At the LDA level, an interstitial H atom (H(i)) in Zr2NiCuInSn (space group R3m, #160) shows an effective volume of one added hydrogen atom of 2.2 Å^3 and a change in total magnetization of the cell upon insertion of one H atom of 0.00 Bohr magnetons.

At the the study of a defect (r2SCAN+rVV10, against HSE06's band edges, with one trapped carrier's self-interaction removed) level, a substitutional Se impurity at the Br site (Se(Br)) in GePBr (space group Pnma, #62) shows an E_form (mid-gap Fermi level, growth conditions favoring the defect) of 1.01 eV.

At the r2SCAN level, a (0 1 0) slab of WRu2Ir (space group Cmcm, #63) shows an E_vac − EF of 4.79 eV.

According to r2SCAN+rVV10, KAc3GeTe3 (space group P21/m, #11) has a volume per atom of 38.0 A^3/atom.

According to r2SCAN+U, scaled to measurement, Zn2SiO4 (space group I-42d) has a r²SCAN+U emission energy Eem of Mn²⁺ of 2.32 eV.

According to r2SCAN, LiCd2InS4 (space group P2/m) has a compression modulus of 33 GPa.

At the r2SCAN+rVV10 level, Sr6As7N (space group P1, #1) shows a formation enthalpy of -1.05 eV/atom.

At the r2SCAN+rVV10 level, Sr6CaZr(BO3)6 (space group R-3) shows a magnetic moment of 0.00 μB per atom.

At the r2SCAN level, NiAs-type BaO (space group P63/mmc) shows a magnetic moment of 0.00 μB per atom.

According to r2SCAN, LaNb4C4 (space group I4/m) has a ρ_calc of 7.20 g/cm³, an E_compound − E_competing phases of 29 meV/atom, an atomisation energy per atom of 7.26 eV/atom and a DOS(EF) of 0.42 per eV per atom.

According to HSE06, LiMgBeInTe4 (space group I-4, #82) has a calculated Eg^dir of 2.76 eV and a calculated band gap including spin-orbit coupling of 2.23 eV.

At the r2SCAN level, Sc7TiV7O28(CO4) (space group Fmm2, #42) shows a compression modulus of 160 GPa.